Calculated properties

With WC, we obtain for Ga2Te2Se [No. 9] (remark: doubtful: it includes the strain energy of another functional's geometry) a Ga2Se3–Ga2Te3 mixing energy (Cc endmembers as reference) of 8.363 meV/atom.